We ran DFT-LDA on alpha-ZrI2 (remark: doubtful: the gap is so narrow that the bands may be inverted) and found that its mean electron effective mass is 0.87 electron masses.

We ran r²SCAN on the (110) surface of Co2P2O7 in C2/m (10.0 Å film) and found that its surface energy is 0.47 J/m².

We ran r²SCAN on the (001) facet of cubic Mn4CuS8 in No. 216 (13.8 Å thick) (remark: not the ground state) and found that its work function is 5.50 eV.

When the Nb_Hf defect in monoclinic HfTi5N5 in No. 12 (on 1 of 4 sublattice sites) is calculated with r2SCAN+SOC, the density of states within about 0.4 eV of the Fermi level is 0.463 states/eV per atom.

When the (10-10) facet of trigonal Pb6Se5Te in No. 164 (11.3 Å thick) is calculated with PET-OMAD-S (machine-learned potential), the surface energy is 0.45 J/m².

When the neutral Al_Cu defect in Heusler ScCu2Al (32-site supercell) is calculated with r²SCAN, the density of states within about 0.4 eV of the Fermi level is 0.298 states/eV per atom.

We ran r²SCAN on a (001) film of VPd (about 12 Å thick, with Co for the outermost Pd) and found that its density of states within about 0.2 eV of the Fermi level is 1.200 states/eV per atom.

When the (110) facet of tetragonal Mg2RhAu in No. 123 (13.7 Å thick) is calculated with GGA-PBEsol, the density of states within about 0.2 eV of the Fermi level is 0.342 states/eV per atom.

When Sc6GaAl in Amm2 is calculated with GAM, the calculated band gap is 0.00 eV.

We ran HISS+SOC on the (001) facet of monoclinic Ca2LaSbO6 in No. 14 (12.3 Å thick) (remark: doubtful: it includes the strain energy of another functional's geometry) and found that its surface energy is 1.47 J/m².

We ran GGA-PBEsol on a neutral Ta-on-Al antisite (next to 6 Al and 6 Ta) in ZrTa3Al2C2 in P3m1 (32-atom cell) (remark: doubtful: the average over energy may be far from the value at the Fermi level itself, and can even change the other way) and found that its density of states within about 0.4 eV of the Fermi level is 0.368 states/eV per atom.

When the (010) facet of monoclinic Cu2HgGeSTe3 in No. 8 (8.5 Å thick) is calculated with HSE (remark: doubtful: it includes the strain energy of another functional's geometry), the surface energy is 0.33 J/m².

When monoclinic CaCrF5 in No. 15 is calculated with HSE, the calculated band gap is 4.63 eV.

When the (100) surface of TiAgAl2 in I-4m2 (5.8 Å film) is calculated with GGA-PBEsol, the work function is 4.14 eV.

We ran PET-OMat-S (machine-learned potential) on triclinic Ag14MnAu in No. 2 and found that its volume is 17.7 Å³ per atom.

When Co5Si in P4/mmm is calculated with r²SCAN, the density of states within about 0.2 eV of the Fermi level is 0.561 states/eV per atom, the spin polarisation near the Fermi level is -47.21 % and the largest spin moment on one atom is 1.969 μB.

We ran GGA-PBEsol on monoclinic LaYSc2O8 in No. 8 and found that its onset of strong absorption (10 per μm) is 3.909 eV, its reflectance at 589 nm is 15.70 %, its refractive index at 589 nm is 2.312, its extinction coefficient at 589 nm is 0.000, its refractive index at 193 nm is 2.553 and its extinction coefficient at 193 nm is 1.195.

When the neutral Vac_Pb defect (site 1 of 3) in trigonal Pb3Sn3S4Se2 in No. 156 (36-atom cell, μi = μi(pure element)) is calculated with N12, the formation energy is 1.03 eV.

When rhombohedral HfNiSi in No. 166 is calculated with r²SCAN, the lattice constant a is 4.079 Å, the lattice constant c is 40.48 Å, the density is 9.062 g/cm³, the mean distance to the nearest neighbour is 2.435 Å and the shortest distance between two atoms is 2.331 Å.

We ran GGA-PBEsol on the neutral Vac_Al defect in cubic MnFe2Al in No. 216 (32-atom cell, μi = μi(pure element)) (remark: doubtful) and found that its formation energy is 3.28 eV.

When the (11-20) surface of Ba2AuCu in R3m (11.4 Å film) is calculated with r2SCAN+D4, the density of states within about 0.2 eV of the Fermi level is 0.640 states/eV per atom.

When the (100) surface of Cs2Sb in Pnma (16.0 Å film) is calculated with HISS, the ionization potential is 1.41 eV.

We ran r²SCAN on the (110) facet of monoclinic SrY4Se5 in No. 12 (7.7 Å thick) and found that its density of states within about 0.2 eV of the Fermi level is 0.569 states/eV per atom.

When the (010) surface of Ba2CaAg2S4 in C2/m (8.1 Å film) is calculated with HSE, the surface energy is 0.77 J/m².